At the DFT (r2SCAN) level, Ba8Ag2As (Cm) shows a resistivity times mean free path along worst axis of 110 ×10⁻¹⁶ Ω m² and a spin polarisation of current of 6 %.
According to DFT (r2SCAN), HfCoIn (Cmcm) has a states at the Fermi level per eV per atom of its element (Hf 5d) of 0.33, a states at the Fermi level per eV per atom of its element (Co 3d) of 0.32, a states at the Fermi level per eV per atom of its element (In 5s) of 0.057 and a states at the Fermi level per eV per atom of its element (In 5p) of 0.28.
According to r2SCAN+rVV10, NiPtTe2 (P3m1) has an interband ε2 (0.5 eV) of 20, an interband ε2 (0.75 eV) of 19, an interband ε2 (1 eV) of 23, an interband ε2 (1.25 eV) of 31, an interband ε2 (1.5 eV) of 25 and an interband ε2 (2 eV) of 17.
According to r2SCAN+rVV10, C10H10F3NO7 (P-1) has a formation energy of -0.74 eV/atom.